First-principles data

chromium titanium zirconium nitride CrTi₂ZrN₄ [P4/mmm], Zr-site Sn, substitution level 1/4
functional: DFT-r2SCAN
remark: doubtful
net magnetic moment of the simulation cell (spin only): 10.72 Bohr magnetons

palladium niobium telluride PdNb₂Te₆, two-dimensional (2D) nanosheet
functional: r2SCAN+SOC
vacuum work function: 4.8 eV

Sb2 Se1 Te2 [P-1], neutral Sb vacancy (next to 2 Se and 4 Te), 30-atom supercell, referenced to the pure elements
functional: r2SCAN+D3(BJ)
remark: doubtful: it includes the strain energy of another functional's geometry
ΔEf: 1.4 eV

WRuNi2 [P4/mmm], Ir substituting for Ru, 1 in 8
functional: DFT-PBEsol
D(E) averaged from about 0.4 eV below to about 0.4 eV above EF: 0.772 states/eV per atom

intermetallic Mg₂Sc₂Cu [I4/mmm], neutral Mg self-interstitial, simulation box of 25 atoms
functional: r2SCAN+rVV10
remark: doubtful: the average over energy may be far from the value at the Fermi level itself, and can even change the other way
D(E) averaged from about 0.4 eV below to about 0.4 eV above EF: 0.727 states/eV per atom

LuSeO3F [P21/m], (010) surface, 13.8 Å film
functional: DFT-HSE06
remark: doubtful: the cells may differ in a second way, such as a distortion that only some of them made, so their differences needn't come from the stated change
surface energy γ: 0.4 J m⁻²

vanadium nickel oxide V₃NiO₈ [C2]
functional: DFT-r2SCAN
D(E) averaged from about 0.4 eV below to about 0.4 eV above EF: 0.273 states/eV per atom
near-EF spin polarization: -18.55 %
highest spin magnetic moment among all atomic sites: 1.444 Bohr magnetons

strontium carbonate [Ama2]
functional: r2SCAN+D4
electron effective mass: 1.31 m₀

ordered Sc₀.₂₅Ga₀.₅Al₀.₂₅N [Pm]
functional: DFT-PBEsol
electron effective mass: 0.28 m₀

Bi2 Sb4 Se1 Te8 [Cm]
functional: HSE06+D3
calculated Eg: 0.6 eV

D88 pentatitanium trisilicide, Ti-site Cr (15-fold site), substitution level 1/20
functional: DFT-r2SCAN
D(E) averaged from about 0.4 eV below to about 0.4 eV above EF: 0.645 states/eV per atom
near-EF spin polarization: 8.27 %
highest spin magnetic moment among all atomic sites: 2.895 Bohr magnetons

hafnium titanium tantalum nitride HfTi₂TaN₄ [P3m1], Ta-site Nb (site 2 of 2), Nb doping level: 25%
functional: DFT-r2SCAN
D(E) averaged from about 0.4 eV below to about 0.4 eV above EF: 0.363 states/eV per atom

intermetallic Zr₆CoIn₂ [P-62m], Zr-site Hf (13-fold site), substitution level 1/18
functional: DFT-HSE06
D(E) averaged from about 0.4 eV below to about 0.4 eV above EF: 0.864 states/eV per atom

LaNi2GeSb [P4/nmm], (110) surface, 4.3 Å film
functional: TM
D(E) averaged from about 0.2 eV below to about 0.2 eV above EF: 0.775 states/eV per atom

intermetallic Ca₅Pb₃ [P6₃/mcm], (10-11) facet, 7.8 Å thick layer
functional: PET-OMat-S (machine-learned potential)
surface energy γ: 0.6 J m⁻²

O1 Po1 Th1 [P4/nmm], Po-site As, substitution level 1/8
functional: DFT-HSE06
calculated largest energy gap near the Fermi level: 0.501 eV
calculated ε(lowest unoccupied) − ε(highest occupied): 0.000 eV

PdNi5Te6Se2 [R3m]
functional: mBEEF
D(E) averaged from about 0.4 eV below to about 0.4 eV above EF: 0.574 states/eV per atom

rubidium manganese iodide RbMnI₃ [P6₃/mmc]
functional: DFT-PBEsol
highest spin magnetic moment among all atomic sites: 4.249 Bohr magnetons

Pd8In [I4/mmm], (110) surface, 17.6 Å film
functional: DFT-HSE06
D(E) averaged from about 0.2 eV below to about 0.2 eV above EF: 0.817 states/eV per atom

SbPS4 [C2221], (110) surface, 5.4 Å film
functional: TASK
ionization potential (IP): 6.3 eV

rhodium palladium arsenide RhPd₃As₈ [R-3], Pd-site Pt, substitution level 1/6
functional: MS0
remark: doubtful: it includes the strain energy of another functional's geometry
substitution energy E_sub: -0.5 eV

intermetallic Rh₃In₄ [R-3m], (0001) facet, 14.5 Å thick layer
functional: r2SCAN+SOC
remark: doubtful
vacuum work function: 4.4 eV

Br1 Mg1 Sb1 Se2 [C2/m], (110) facet, 11.3 Å thick layer
functional: LAK
ionization potential (IP): 5.9 eV

K3ZrTa2O9 [P-3m1], neutral Ta vacancy, 30-atom cell
functional: HISS
D(E) averaged from about 0.4 eV below to about 0.4 eV above EF: 0.171 states/eV per atom